## sinoite (Si₂N₂O), H dopant on an O site (H_O), 1 in every 12 substituted
r²SCAN+D3(BJ)-ATM results
energy of substitution: 7.1 eV

## C14 TiCr2 [P63/mmc], Pt substituting for Cr (6-fold site), 1 in 24
DFT (r2SCAN) results
energy of substitution: -1.7 eV

## Mg₄Ca₈Sr [C2/m], Hf dopant on a Ca site (Hf_Ca) (14-fold site), 1 in every 16 substituted
DFT-PBEsol results
energy of substitution: 2.1 eV

## rhombohedral BiBaO₃, Lu dopant on a Ba site (Lu_Ba), 1 in every 6 substituted
DFT (r2SCAN) results
energy of substitution: -1.2 eV

## MoPd9Ag2 [P4/mmm], Cd substituting for Ag, 1 in 4
hybrid DFT (HSE06) results
energy of substitution: -1.3 eV

## Ca2Fe2Ge2N [C2/m], C substituting for N, 1 in 4
DFT (r2SCAN) results
energy of substitution: 1.2 eV

## Co₅Hf [F-43m], Cu dopant on a Co site (Cu_Co) (16-fold site), 1 in every 20 substituted
hybrid DFT (HSE06) results
remark: doubtful: it includes the strain energy of another functional's geometry
energy of substitution: -0.4 eV

## Al₄CuAg₅ [Pm], Au dopant on an Ag site (Au_Ag) (site 4 of 5), 1 in every 20 substituted
r²SCAN+SOC results
remark: doubtful: it includes the strain energy of another functional's geometry
energy of substitution: -0.5 eV